crystal	space group	method	result
tetragonal AgZnGaTe<sub>3</sub>	I-42d	TASK	calculated E<sub>g</sub>,dir^TASK − E<sub>g</sub>,fund^TASK 0.00 eV
monoclinic Mg<sub>2</sub>TeO<sub>5</sub>	C2/c	hybrid DFT (HSE06)	calculated E<sub>gap</sub> 4.54 eV